First-principles data

| compound | symmetry | case | theory | calculated Eg^dir [eV] |
|---|---|---|---|---|
| triclinic C₄H₆N₄O₃Se₂ | P1̄ | ε_biax = -1.6% in the (100) plane | PBEsol+D3 | 3.196 |
| cubic Y₄C₃ | I4̄3d | - | evGW@r2SCAN | 0.953 |